Calculated properties

- layered hexagonal (held flat) ZnO with Ca on 8.33% of the cation sites, clamped to the wurtzite phase's (0001) plane at +2% biaxial strain, one quasi-random Zn44Ca4O48 cell: DFT (LDA) (remark: not checked against measurements) energy difference from the wurtzite film, E − E_film(wurtzite) 142.4 meV per formula unit
- layered hexagonal AlN alloyed with Zn and Hf (16.7% and 16.7% of the cation sublattice, respectively), flat layers imposed, on a wurtzite-phase (0001) template at -1% epitaxial strain, single quasirandom Al32Zn8Hf8N48 supercell: DFT (r2SCAN) (remark: not checked against measurements) energy difference from the wurtzite film, E − E_film(wurtzite) 386.7 meV per formula unit
- layered hexagonal AlN alloyed with Mg and Zr (8.33% and 8.33% of the cation sublattice, respectively), flat layers imposed, on a wurtzite-phase (0001) template at -1% epitaxial strain, single quasirandom Al40Mg4Zr4N48 supercell: HSE06 on r2SCAN+rVV10 geometries (remark: not checked against measurements) energy difference from the wurtzite film, E − E_film(wurtzite) 388.5 meV per formula unit